formula, space group, functional, result
NiPt, #156, DFT-PBE, a 2.707 Å; lattice constant c 12.85 Å; crystal density 15.50 g/cc; mean NN distance 2.572 Å; minimum first-shell distance around Ni 2.454 Å; maximum first-shell bond length around nickel 2.707 Å
CaHf2O5, #63, DFT-PBE, effective mass of electrons 1.91 m_0
MgO2Zn, #166, DFT-PBE, static εr 18.2
CSi5, #119, optB88-vdW, volume per atom 16.7 Å³/atom